formula; space group; functional; result
CsGeIBr2; P4/mmm; r²SCAN+rVV10 shifted to the HSE06 gap; "calculated blueshift of the absorption onset from the bandgap 0.13 eV; absorption threshold for vertical transitions at α = 10 μm⁻¹ 1.73 eV; 589 nm absorption coefficient due to k-conserving transitions 21 per μm; ideal solar cell efficiency for a 0.5 μm thick absorber with direct absorption only 20.7 %"
Y6GeAs2S3; #12; r2SCAN; "reflectivity at 450 nm 28 %; reflectivity at 550 nm 26 %; reflectivity at 633 nm 27 %; reflectivity at 650 nm 27 %"
AlAu3La2; #69; r2SCAN; "shortest Au–Al distance 2.55 Å; shortest La–Au distance 3.25 Å"
Pt3AuSi6; R-3m; r2SCAN; density of states at the Fermi level with spin-orbit coupling 0.17 per eV per atom
Cu3CaSi2; #12; r2SCAN; "ε2^inter(0.5 eV) 74; ε2^inter(0.75 eV) 36; ε2^inter(1 eV) 25; ε2^inter(1.25 eV) 23; ε2^inter(1.5 eV) 18; ε2^inter(2 eV) 9.8"
C15H20O3; #2; r²SCAN+SOC; "spin-orbit-induced spin splitting in the valence band 0.00 meV; valence-band spin-splitting constant 0.00 eV Å; spin splitting of the conduction band 0.00 meV; conduction-band spin-splitting coefficient α 0.00 eV Å"
GaCrVN; #164; r2SCAN; "EFG tensor eigenvalue Vzz for V -1.10 ×10²¹ V/m²; V-site field-gradient asymmetry parameter 0.66; absolute value of eQV_zz/h at the vanadium nucleus 1.38 MHz; highest V NQR frequency 0.282 MHz; EFG tensor eigenvalue Vzz for Cr -0.33 ×10²¹ V/m²; Cr-site field-gradient asymmetry parameter 0.69"
GaSrSbO; #186; r2SCAN; "mean Bader basin volume V_Bader of Sr 19.6 Å^3; mean Bader basin volume V_Bader of Ga 17.0 Å^3; mean Bader basin volume V_Bader of Sb 39.6 Å^3; mean Bader basin volume V_Bader of O 18.8 Å^3"
GaRh6Ru; #123; r2SCAN; electronic DOS at the Fermi energy 0.72 per eV per atom
ScHf4S8; R-3m; r2SCAN; "mean Bader basin volume V_Bader of Sc 10.5 Å^3; mean Bader basin volume V_Bader of Hf 12.5 Å^3; mean Bader basin volume V_Bader of S 26.3 Å^3"
Cu4Sr2GeAs3; #115; r2SCAN; electronic DOS at the Fermi energy 0.32 per eV per atom
CdPbCaCl6; #163; r²SCAN+rVV10 shifted to the HSE06 gap; "long-wavelength index of refraction 1.87; ε∞ 3.48; refractive index at a wavelength of 589 nm 1.91; Δn (long-wavelength limit) 0.019; 589 nm birefringence 0.020; Vd 27"
C5H7N2O3PZn; #14; HSE06; calculated VBM–CBM gap 4.0 eV
C15H11N5O; #2; r²SCAN+rVV10; "electron mass in a direction 12° away from the perpendicular to the b–c plane 5.2 m_0; me* at 4° from b 14 m_0"
VAlB4; P6/mmm; r2SCAN; "shear elastic modulus 183 GPa; Young's modulus 431 GPa; Poisson's ratio σ 0.18; ρ_calc 4.11 g/cc; K 218 GPa; universal anisotropy index A^U 1.1"
Zn2LaSi2; #139; r2SCAN; bulk resistivity times mean free path along the axis where the product is largest 24.6 ×10⁻¹⁶ Ω m²
RuCuSrO5; #15; r²SCAN+U; "absolute value of eQV_zz/h at the copper nucleus 70.0 MHz; highest Cu NQR frequency 35.0 MHz; EFG tensor eigenvalue Vzz for Ru 4.19 ×10²¹ V/m²; Ru-site field-gradient asymmetry parameter 0.95; absolute value of eQV_zz/h at the ruthenium nucleus 46.6 MHz; highest Ru NQR frequency 12.4 MHz"
AlRh3Ca2Si4; #115; r2SCAN; "optical absorption per unit volume of a small spherical particle in water between 400 and 700 nm 28 μm²/μm³; optical absorption per unit volume of a small spherical particle in water between 700 and 1350 nm 4.4 μm²/μm³"
Pd4La3As4; #71; r2SCAN; "n(As 4s) per atom summed over filled states 1.5; occupied As 4s band centre relative to EF -11.53 eV; n(As 4p) per atom summed over filled states 3.6; occupied As 4p band centre relative to EF -3.61 eV"
Mg6Ir3Zn; C2/m; r2SCAN; "ε2^inter(3 eV) 12; ε2^inter(5 eV) 7.1"
Cu4Lu3Si4; #71; r2SCAN; "CIELAB lightness L* 75; a* 3; CIELAB b* 1; chroma in the CIE L*a*b* colour space 3"
Al2Ga3Hf; #65; r2SCAN; calculated VBM–CBM gap 0.0 eV
NiHf3Si3; #12; r2SCAN; bulk resistivity times mean free path along the axis where the product is largest 28.2 ×10⁻¹⁶ Ω m²
Zn4ScLa; #191; r2SCAN; ΔEf -0.4 eV atom⁻¹